Compound  Space group  Case  Functional  Remark  Result
Ru3Pt  Imm2  +2.25% biaxial strain in the (001) plane  r2SCAN  -  first-shell Ru bond distance (max.) 2.790 angstrom; strain component in the direction normal to (001) -1.574 %
orthorhombic Hf4Zr3Mn  Pmm2  -  PBE  -  lattice parameter a 3.184 angstrom; b lattice parameter 9.947 angstrom; lattice parameter c 5.496 angstrom; mass per unit volume 9.947 g/cm3; mean distance to the closest neighbouring atom 3.019 angstrom; d_min(Hf–first shell) 2.939 angstrom
tetragonal PbTiO3  P4mm  -1.2% biaxial strain in the (100) plane  LAK  -  calculated minimum direct energy gap 3.396 eV
tetragonal Ba2ZrSnO6  P4/mmm  -  PBE  doubtful: it includes the strain energy of another functional's geometry  formation energy per atom -2.81 eV/atom
orthorhombic Al2ZrO5  Cmcm  (001) biaxial strain, ε = +2%  HSE03  -  calculated minimum direct energy gap 6.271 eV
Mg3Cd3SeTe5  P3m1  +1.2% biaxial strain in the (10-10) plane  PBEsol  -  V/N 33.1 A^3/atom
trigonal Zn2SSe  P3m1  -  PET-OMAD-S (machine-learned potential)  -  softest optical mode frequency at q = 0 (negative if unstable) 60.75 1/cm
rhombohedral KNiP3O9  R3  (11-20) biaxial strain, ε = +1.5%  CHGNet 0.3.0 (machine-learned potential)  -  E_strained − E_unstrained 1.057 meV/atom; mean in-plane stress (negative in compression) 0.764 GPa